WC predicts that CdCr2TiO6 [R3] has a magnetization M of 0.60 μB/atom. DFT-r2SCAN gives MnPd5 [Amm2] (-1.5% uniaxial strain along [100]) a magnetization M of 0.00 μB/atom. rev-vdW-DF2 predicts that VPt2S2Se4 [P3m1] (spins alternating (10-10) planes) has a magnetization M of 0.00 μB/atom. DFT-PBEsol gives MnIr4CuAl2 [P4/mmm] (on the lattice of MnIr4CuGa2) (remark: doubtful) a magnetization M of 0.00 μB/atom. DFT-PBEsol predicts that Co3Pd5 [P4/mmm] has a magnetization M of 0.93 μB/atom. DFT-r2SCAN gives BaSrFe2O6 [P4/mmm] (spins up-up-down) (remark: doubtful) a magnetization M of 0.27 μB/atom. DFT-HSE06 predicts that V2GeO6 [C2/m] (spins ferromagnetic) has a magnetization M of 0.22 μB/atom. DFT (LDA) gives MnFePtNi5 [Amm2] (on the lattice of MnFeCoNi5) a magnetization M of 1.13 μB/atom. DFT-HSE06 gives Co2NiPd [P4/nmm] a magnetization M of 1.21 μB/atom. rSCAN predicts that NaCoRhF6 [P312] has a magnetization M of 0.33 μB/atom. TM predicts that ScMnPt2 [P4/mmm] has a magnetization M of 0.97 μB/atom. DD-RSH-CAM predicts that PbNi2Cl6 [P-31m] has a magnetization M of 0.44 μB/atom. r2SCAN+rVV10 predicts that CrAs2Se6 [R3] (+2.4% biaxial strain in the (0001) plane) has a magnetization M of 0.22 μB/atom. vdW-DF predicts that V5CuFe4 [P4/mmm] has a magnetization M of 0.11 μB/atom. rMS-RPBEl predicts that FeGaO4 [P21/c] (on the lattice of RuGaO4) has a magnetization M of 0.50 μB/atom. HLE16 predicts that CuS2C2O6F6 [P-1] (-1% uniaxial strain along [010]) has a magnetization M of 0.06 μB/atom. DFT-HSE06 gives MgLi5Mn3Ni3 [Imm2] a magnetization M of 1.18 μB/atom. DFT-PBEsol predicts that Fe4CoAl5 [P4/mmm] has a magnetization M of 0.26 μB/atom. DFT-HSE06 predicts that Ta2MnS2Se4 [P3m1] (spins ferromagnetic) has a magnetization M of 0.52 μB/atom. LDA (VWN) gives UPdSb2 [P4/nmm] a magnetization M of 0.00 μB/atom. DFT-PBEsol predicts that CuCo2CrO4 [C2/m] (+2.4% biaxial strain in the (001) plane) has a magnetization M of 0.53 μB/atom. PBEsol+SOC predicts that W2Fe3Si [P63/mmc] (spins parallel) has a magnetization M of 0.72 μB/atom. rVV10 predicts that HgVS2 [Pmc21] (spins alternating (100) planes) has a magnetization M of 0.00 μB/atom. DFT-PBEsol gives BaFePtO6 [P-31c] (on the lattice of BaRuPtO6) a magnetization M of 0.24 μB/atom. DFT-PBEsol predicts that MnCo2B4 [Immm] (spins parallel) has a magnetization M of 0.22 μB/atom. DFT-PBEsol gives UCoAl4 [P-62m] (+2% uniaxial strain along [0001]) a magnetization M of 0.28 μB/atom. DFT-PBEsol gives Na2ScTiO4 [P2/m] (+1.6% biaxial strain in the (001) plane) a magnetization M of 0.12 μB/atom. optB86b-vdW predicts that Mg2CoPN4 [I-42m] has a magnetization M of 0.00 μB/atom. DFT-HSE06 gives TiNbV2N4 [P4/mmm] (on the lattice of ZrNbV2N4) a magnetization M of 0.41 μB/atom. DFT-PBEsol gives MnPt2 [C2/m] a magnetization M of 0.00 μB/atom. DFT-r2SCAN gives V5Te4 [I4/m] (remark: doubtful) a magnetization M of 0.96 μB/atom. DFT (LDA) gives MnPtCu2 [P4/mmm] (at 7.5 GPa) a magnetization M of 1.09 μB/atom.